Calculated properties

Formula; Space group; Method; Net magnetic moment [μB per atom]
MgZn2IrO6; R3; r2SCAN meta-GGA; 0.0
LiPbC2O6; R-3; r2SCAN meta-GGA; 0.0
Sr4BiO6; R-3c; r2SCAN meta-GGA; 0.0
Zn6AuCo; P-1; r2SCAN meta-GGA; 0.0
YCu2Cl6; P-1; r2SCAN+U+rVV10; 0.0
ZnPd3Ti; C2/m; r2SCAN meta-GGA; 0.0
MoOF2; I4/m; r2SCAN+U; 0.0
Ca5SbP2; I4/mcm; r2SCAN+rVV10; 0.0
Au2Sr8P; P-1; r2SCAN meta-GGA; 0.0
Rh2CoGa; Fm-3m; r2SCAN meta-GGA; 0.8
InAu6Ba12; Im-3; r2SCAN meta-GGA; 0.0
Bi2Sr6P; P2_1/c; r2SCAN+rVV10; 0.0
ordered Sr0.25Ca0.75; C2/m; r2SCAN meta-GGA; 0.0
InCs6S4; P6_3mc; r2SCAN+rVV10; 0.0
IrRhBa2Si2; P-4m2; r2SCAN+rVV10; 0.0
BaRuV2O8; C2/m; r2SCAN meta-GGA; 0.2